Calculated properties

Formula; Symmetry; Method; m_e* [m_e]
wurtzite AlN; P63mc; r2SCAN+D3(BJ); 0.31